{"compound": "Bi₂S₄Sn", "space_group": "C2/m", "method": "r²SCAN+rVV10", "shear elastic modulus [GPa]": 18.9, "Young's modulus (Y) [GPa]": 49.5, "ν": 0.31, "density [g/cm3]": 5.80, "bulk modulus −V(∂P/∂V) [GPa]": 42.1, "A^U": 0.39}
{"compound": "B₄NbSc", "space_group": "Immm", "method": "r²SCAN", "shear elastic modulus [GPa]": 248, "Young's modulus (Y) [GPa]": 559, "ν": 0.13, "density [g/cm3]": 5.30, "bulk modulus −V(∂P/∂V) [GPa]": 247, "A^U": 0.16}